Computed values

Compound & Symmetry & Functional & Remark & Total magnetic moment per atom [μ_B/atom] \\
\hline
CsAs4O6F & C2, monoclinic & HSE06+D3 & - & 0.0 \\
Cd2Ir4B3 & P-3m1, trigonal & r²SCAN+rVV10 & the magnetic order is undecided & 0.1 \\
cubic perovskite SnBaO3 & - & r²SCAN+rVV10 & - & 0.0 \\
CsBeBN2 & Cm & r²SCAN+rVV10 & - & 0.0 \\
Ca4OF6 & P42/nmc, tetragonal & r2SCAN meta-GGA & - & 0.0 \\
Pt7Li & Fm-3m, cubic & DFT (PBE) & - & 0.0 \\
Ir3ErB2 & P6/mmm, hexagonal & r2SCAN meta-GGA & 4f moments left out & 0.0 \\
SnInF3 & R3c, rhombohedral & optB86b-vdW & - & 0.0 \\